Formula & Symmetry & Theory & Near-Fermi-level density of states (DOS, window half-width ≈ 0.2 eV) [states/eV per atom] & Arithmetic mean of the Voigt and Reuss shear moduli [GPa] & Hill Young's modulus E$_{H}$ [GPa] & Isotropic Poisson ratio (VRH) & Longitudinal acoustic velocity (polycrystalline average) [km s⁻¹] & Aggregate shear-wave velocity V$_{S}$ [km s⁻¹] \\
\hline
TaPt$_{2}$Ni & Pmmn & HSE06 hybrid DFT & 0.343 & 99.10 & 265.3 & 0.339 & 4.725 & 2.334 \\